First-principles data

Si3Ge (P-4m2) containing 1.5×10²¹ B atoms/cm³ in place of 12.5% of the Ge atoms, chemically ordered alloy, periodic neutral impurities, r2SCAN lattice of the undoped host, spin-orbit coupling neglected / LAK on r2SCAN geometries (remark: not checked against measurements) / Fermi level below the valence band edge 0.408 eV / Fermi level below the conduction band edge 1.343 eV
GaAs (F-43m) with Si on 1.56% of the As sites (3.4×10²⁰ cm⁻³), periodic array of neutral dopants, at the undoped r2SCAN lattice, no spin-orbit coupling / DFT-r2SCAN (remark: not checked against measurements) / Fermi level below the valence band edge (undoped host with as many holes in jellium) 0.143 eV
diamond-structure Si (Fd-3m) in which Ga replaces 0.781% of the atoms (N_Ga = 3.9×10²⁰ cm⁻³), neutral dopants on a regular lattice, r2SCAN cell of the dopant-free crystal, SOC off / LAK on r2SCAN geometries (remark: not checked against measurements) / Fermi level below the valence band edge (undoped host with as many holes in rigid bands) 0.163 eV / density of states at the Fermi level (undoped host with as many holes in rigid bands) 3.7e+21 per eV per cm³
hexagonal GaN (P63mc) with Mg substituting for 6.25% of the Ga atoms (2.7×10²¹ cm⁻³), neutral dopants on a regular lattice, r2SCAN cell of the dopant-free crystal, SOC off / LAK on r2SCAN geometries (remark: not checked against measurements; the Fermi level is uncertain) / Fermi level below the valence band edge 0.179 eV / Fermi level below the conduction band edge 2.961 eV